First-principles data

Formula & Symmetry & System & Functional & Remark & Result \\
\hline
Ga6N4PAs & P3m1 & Sn substituting for Ga (site 5 of 6), 1 in 18 & r²SCAN & - & lattice constant a 3.451 Å; lattice constant c 17.07 Å; mean distance from the doped site to its 4 nearest neighbours 2.393 Å; change in volume per atom 1.881 % \\
Na$_{2}$AgCl$_{3}$ & C2/m, No. 12 & zinc atom occupying a silver lattice site, site fraction 1/5 & r²SCAN & - & lattice constant a 6.822 Å; lattice constant b 11.82 Å; lattice constant c 3.959 Å; mean distance from the doped site to its 6 nearest neighbours 2.812 Å; change in volume per atom 0.393 % \\
D022 VAl$_{3}$ & - & tungsten atom occupying an aluminum lattice site (site 2 of 2), 3.7% W-doped & r²SCAN & - & lattice constant a 3.767 Å; lattice constant c 8.197 Å; mean distance from the doped site to its 12 nearest neighbours 2.722 Å; change in volume per atom 0.687 % \\
Fe$_{4}$Rh$_{5}$Zn & P4/mmm, No. 123 & - & r²SCAN & - & lattice constant a 2.995 Å; lattice constant c 14.93 Å; density 9.964 g/cm³; mean distance to the nearest neighbour 2.574 Å; shortest distance between two atoms 2.546 Å \\
W$_{2}$MoGe$_{3}$Si$_{3}$ & I4mm, No. 107 & - & GGA-PBEsol & - & lattice constant a 3.250 Å; lattice constant c 24.04 Å; density 10.02 g/cm³; mean distance to the nearest neighbour 2.608 Å; shortest distance between two atoms 2.585 Å \\
Mn$_{5}$Si$_{3}$ & P6$_{3}$/mcm, No. 193 & copper atom occupying a manganese lattice site (15-fold site), site fraction 1/20 & GGA-PBEsol & doubtful & lattice constant a 6.697 Å; lattice constant c 4.570 Å; mean distance from the doped site to its 15 nearest neighbours 2.703 Å; change in volume per atom 2.138 % \\
Mn$_{3}$Co & - & (0001)-cut slab, ≈8-Å-thick layer & GGA-PBEsol & - & lattice constant a 4.906 Å; mean distance to the nearest neighbour 2.300 Å; height between the outermost atoms 5.819 Å \\
Sc$_{2}$Ti$_{2}$Sn$_{2}$N & I4/mmm, No. 139 & - & r²SCAN & - & lattice constant a 4.173 Å; lattice constant c 14.87 Å; density 5.607 g/cm³; mean distance to the nearest neighbour 2.397 Å; shortest distance between two atoms 2.087 Å \\